Simulation summary

* NbWS2Se2, nanosheet, uniaxial strain ε_xx = +1%, x ∥ shortest lattice vector: DFT-PBEsol calculated band gap 0.0 eV